As substituting for Si (next to 1 C) in CSi2 in C2/m (4.17% As) was studied in PBE, where its density of states N(E) averaged over approximately EF ± 0.4 eV equals 0.188 states/eV per atom.

Within PBE, a neutral Ge antisite on the Si site (Ge(Si)) (site 3 of 3) in trigonal Ge5Si3 in P3m1 (32-atom host supercell) is found to have a mean outward NN displacement Δr around the defect of 0.038 Å and a greatest distance moved by any host atom of 0.044 Å.